Crystal; System; Theory; Remark; Result
amorphous In-Ga oxide (In:Ga = 1:1); O atom (neighbours Ga at 1.87 Å (which has 5 O), Ga at 1.91 Å (5 O), In at 2.25 Å (6 O)), defect-free, quenched sample 6, 1 eV broadening, energy scale calibrated to ZnO's measured peak; r²SCAN with half a core hole; "such values missed their lab check; a learned potential made the glass"; "onset of the O K-edge absorption (where the cross-section reaches 0.25 Mb) 531.78 eV; centroid of the O K-edge absorption (over 528 to 548 eV) 539.21 eV; peak energy of the O K-edge absorption (1st of 3 peaks) 534.5 eV; peak energy of the O K-edge absorption (2nd of 3 peaks) 538.0 eV; peak energy of the O K-edge absorption (3rd of 3 peaks) 539.9 eV"
amorphous oxide of Ga and Zn in the atomic ratio 5:1; "O atom (neighbours Ga at 1.87 Å (which has 4 O), Ga at 1.96 Å (5 O), Ga at 2.00 Å (4 O), Ga at 2.25 Å (5 O); 2.92 Å from the defect) at an O vacancy (charge +2; the missing O was bonded to 3 Ga; nearest metals Ga at 2.3 Å, Ga at 2.3 Å, Ga at 2.9 Å, Ga at 3.0 Å and Zn at 3.3 Å), broadened by 1 eV, energy scale aligned to the experimental peak of ZnO"; r²SCAN with a full core hole; "such values missed their lab check; a learned potential made the glass; includes a lasting rearrangement of the glass"; "onset of the O K-edge absorption (where the cross-section reaches 0.25 Mb) 532.31 eV; centroid of the O K-edge absorption (over 528 to 548 eV) 538.94 eV; peak energy of the O K-edge absorption (1st of 2 peaks) 537.0 eV; peak energy of the O K-edge absorption (2nd of 2 peaks) 541.0 eV"